Computed values

Within r2SCAN, S(i) in Sn2Ga2Ca3 in Immm is found to have a binding energy of a single interstitial S atom of 1.59 eV, a relaxation volume Ω_rel of an interstitial sulfur atom of 17.7 Å3 and a ΔM_tot of the cell on adding one S atom of 0.00 μ_B. Within r2SCAN, interstitial S in MgB9N in R-3m is found to have a binding energy of a single interstitial S atom of -4.49 eV, a relaxation volume Ω_rel of an interstitial sulfur atom of 15.7 Å3 and a ΔM_tot of the cell on adding one S atom of 0.00 μ_B. S(i) in Sn2Zn2As3N in C2 was studied in r2SCAN, where its binding energy of a single interstitial S atom equals -0.63 eV, its relaxation volume Ω_rel of an interstitial sulfur atom equals 21.3 Å3 and its ΔM_tot of the cell on adding one S atom equals 0.00 μ_B. Within r2SCAN, S(i) in Sc8C4N in R-3m is found to have a binding energy of a single interstitial S atom of 3.87 eV, a relaxation volume Ω_rel of an interstitial sulfur atom of 11.2 Å3 and a ΔM_tot of the cell on adding one S atom of 0.02 μ_B. Interstitial S in LaMg6Ga2 in P4/mmm was studied in r2SCAN, where its binding energy of a single interstitial S atom equals 1.76 eV, its relaxation volume Ω_rel of an interstitial sulfur atom equals 21.6 Å3 and its ΔM_tot of the cell on adding one S atom equals 0.00 μ_B. Within r2SCAN, S(i) in C49-TiSi2 (remark: with the framework broken) is found to have a binding energy of a single interstitial S atom of -4.57 eV. Within r2SCAN, S(i) in AlCo2Si2 in P-3m1 (remark: with the framework broken) is found to have a binding energy of a single interstitial S atom of -2.25 eV. S(i) in Cu3SbTe4 in I-42m was studied in r2SCAN+rVV10 (remark: with the framework broken), where its binding energy of a single interstitial S atom equals -1.08 eV. S(i) in Cu3Pt5 in R-3m was studied in r2SCAN (remark: sensitive to the k-mesh), where its binding energy of a single interstitial S atom equals -2.27 eV. S(i) in VTi5C5 in C2/m was studied in r2SCAN, where its binding energy of a single interstitial S atom equals 1.58 eV, its relaxation volume Ω_rel of an interstitial sulfur atom equals 10.0 Å3 and its ΔM_tot of the cell on adding one S atom equals 0.00 μ_B. Within r2SCAN, S(i) in orthorhombic Ru2Si3 (remark: may include the filling of a band, with the framework broken) is found to have a binding energy of a single interstitial S atom of -3.82 eV.